| Formula | Space group | System | Functional | Remark | Result |
|---|---|---|---|---|---|
| YSc₅AlN₇ | R3m, No. 160 | -3% uniaxial strain along [1-100], other dimensions held | GGA-PBEsol | without LO-TO splitting | top zone-centre optical mode 685 cm⁻¹ |
| KSrMg₄ | F-43m, No. 216 | - | r²SCAN | - | cell volume per atom 32.4 A^3/atom |
| ordered Ga₀.₇₅Al₀.₂₅Sb₀.₂₅As₀.₇₅ | Pmm2, No. 25 | - | PET-OMAD-S (machine-learned potential) | - | G_Hill 34.94 GPa; E_VRH 87.65 GPa; isotropic Poisson ratio (VRH) 0.254; empirical Vickers hardness estimate 5.276 GPa; v_L (polycrystal) 4.604 km s⁻¹; v_t (polycrystal) 2.643 km s⁻¹ |
| Ti₆O | P-31m, No. 162 | +1% biaxial strain in the (11-20) plane | GFN1-xTB (tight binding) | - | lowest zone-center optical phonon frequency (negative if imaginary) 154.3 cm⁻¹ |
| MgY₂HfO₆ | R-3, No. 148 | - | HSE | - | calculated bandgap 6.07 eV |
| Hg₇Cu | Fmmm, No. 69 | - | DFT-LDA | - | average DOS within approximately ±0.2 eV of the Fermi level 0.314 states/eV per atom |
| SrPbF6 | R-3 | - | SG4 | doubtful | directional harmonic mean hole mass ⟨1/m_h*⟩⁻¹ 7.880 m0 |
| SrAuP | P6₃/mmc, No. 194 | on the lattice of SrAuAs | N12 | without LO-TO splitting | top zone-centre optical mode 152 cm⁻¹ |